Calculated properties

amorphous SiO₂ with 4.1 OH/nm², band of the N-C stretch of CH3 bonded to N (mixed with the C-C stretch of CH3 bonded to C; one mode per cell) at the reacting site after the step (O)2Hf(NEtMe)2* + H2O → (O)2Hf(NEtMe)(OH)* + HNEtMe (earlier: Hf(NEtMe)4 binds at O-H and loses NEtMe as HNEtMe, then the grafted group loses NEtMe as HNEtMe to another O-H), in-plane cell area of 1.5 nm² by rev-vdW-DF2 (remark: not checked against measurements; one small patch, and a learned potential made the glass; the product may have lower forms) → IR intensity per cell with the field normal to the surface 1.2 km/mol
amorphous Si₃N₄ with 4.3 NH₂/nm² and 4.3 NH/nm², band of the scissor of NH2 bonded to Si (3 modes per cell) at the reacting site before the step N-H* + Hf(NMe2)4 → N-Hf(NMe2)3* + HNMe2, in-plane cell area of 1.2 nm² by r²SCAN+rVV10 (remark: not checked against measurements; one small patch, and a learned potential made the glass) → IR intensity per cell with the field normal to the surface 71 km/mol
Si(001)-(2×1) surface covered with adsorbed hydrogen, band of the twist of SiH2 bonded to two Si (one mode per cell) at the reacting site before the step H* + H* → H2(g) (with one atom from each of two neighbouring top atoms that aren't dimerised (SiH-H and GeH-H); each site atom also has an outer H), in-plane cell area of 2.4 nm² by r²SCAN+rVV10 (remark: not checked against measurements) → IR intensity per cell with the field normal to the surface 0.0 km/mol
H₂S/zb-ZnS(110) (one molecule per top-layer Zn, 1/3 dissociated into SH and H), band of the S-H stretch of weakly hydrogen-bonded SH2 bonded to Zn (the lower in wavenumber of 2 such; one mode per cell) at the reacting site before the step S-H* + HfCl4 → S-HfCl3* + HCl, in-plane cell area of 1.2 nm² by rev-vdW-DF2 (remark: not checked against measurements) → IR intensity per cell with the field normal to the surface 27 km/mol
OH-terminated α-Al₂O₃(0001) with 15.3 bridging OH nm⁻², band of the C-H stretch of CH bonded to two C and Ru (the higher in wavenumber of 2 such; one mode per cell) at the reacting site after the step Ru(chd)(CO)3 → Ru(chd)(CO)2* + CO (chd = 1,3-cyclohexadiene), in-plane cell area of 1.4 nm² by PBEsol (remark: not checked against measurements; the product may have lower forms) → IR intensity per cell with the field normal to the surface 0.4 km/mol
bare ruthenium (0001) substrate, band of the rock of CH2 bonded to C and two Ru (mixed with the wag of CH2 bonded to C and two Ru; twist of CH2 bonded to C and two Ru; the highest in wavenumber of 3 such; one mode per cell) at the reacting site after the step Et* → CH2=CH2* + H* (earlier: Et is adsorbed alone), in-plane cell area of 1.0 nm² by r²SCAN+rVV10 (remark: not checked against measurements; the product may have lower forms) → IR intensity per cell with the field normal to the surface 0.0 km/mol
hydroxylated (1̄11) surface of monoclinic HfO₂ with 2.3 terminal OH/nm² and 2.3 bridging OH/nm², band of the bend of OH bonded to two Hf (the highest in wavenumber of 4 such; one mode per cell) at the reacting site after the step O-H* + RuCp2 → O-Ru(C5H5)* + CpH, in-plane cell area of 1.3 nm² by PBEsol (remark: not checked against measurements; the product may have lower forms) → IR intensity per cell with the field normal to the surface 0.0 km/mol
Ge(100)-(2×1) with 0.5 ML OH and 0.5 ML H (one of each on every dimer, OH all on one side of the row), band of the bend of OH bonded to Ge (the lower in wavenumber of 2 such; one mode per cell) at the reacting site after the step O-H* + Hf(NEtMe)4 → O-Hf(NEtMe)3* + HNEtMe, in-plane cell area of 1.3 nm² by r²SCAN+rVV10 (remark: not checked against measurements; the product may have lower forms) → IR intensity per cell with the field normal to the surface 18 km/mol
amorphous InGaZnO₄ with 6.9 OH/nm², band of the rock of CH3 bonded to Sn (the lower in wavenumber of 2 such; 2 modes per cell) at the reacting site after the step O-SnMe3* + H2O → O-SnMe2(OH)* + CH4 (earlier: SnMe4 binds at O-H and loses Me as CH4), in-plane cell area of 1.2 nm² by r²SCAN+rVV10 (remark: not checked against measurements; one small patch, and a learned potential made the glass; the product may have lower forms) → IR intensity per cell with the field normal to the surface 0.4 km/mol
bare molybdenum (110) substrate, band of the C-O stretch of O bonded to C and Mo (one mode per cell) at the reacting site after the step W(CO)6 → W(CO)5* + CO*, in-plane cell area of 1.1 nm² by PBEsol (remark: not checked against measurements; the product may have lower forms) → IR intensity per cell with the field normal to the surface 5.4 km/mol
bare aluminum (111) substrate, band of the C-C stretch of CH3 bonded to C (mixed with the wag of CH2 bonded to C and Ru; rock of CH2 bonded to C and Ru; the higher in wavenumber of 2 such; one mode per cell) at the reacting site after the step Ru(dmbd)(CO)3 → Ru(dmbd)(CO)2* + CO* (dmbd = 2,3-dimethylbutadiene), in-plane cell area of 1.1 nm² by rev-vdW-DF2 (remark: not checked against measurements; the product may have lower forms) → IR intensity per cell with the field normal to the surface 0.1 km/mol
bare iridium (111) substrate, band of the Ir-C stretch of CH2 bonded to C and Ir (one mode per cell) at the reacting site after the step ZnEt2 → ZnEt* + Et*, in-plane cell area of 1.0 nm² by r²SCAN+rVV10 (remark: not checked against measurements; noisy force constants; the product may have lower forms) → IR intensity per cell with the field normal to the surface 0.2 km/mol
AlN(101̄0) with NH₂ and H coadsorbed one per site on all first-layer Al and N atoms respectively, band of the Al-N stretch of NH2 bonded to Al (4 modes per cell) at the reacting site after the step N-H* + N-Hf(NH2)3* → (N)2Hf(NH2)2* + NH3 (earlier: HfCl4 binds at N-H and loses Cl as HCl, then NH3 replaces the grafted group's Cl with NH2, releasing HCl (three times)), in-plane cell area of 0.9 nm² by PBEsol (remark: not checked against measurements; the product may have lower forms; rough, from few k-points) → per-cell infrared absorption intensity summed over x and y in the surface plane 470 km/mol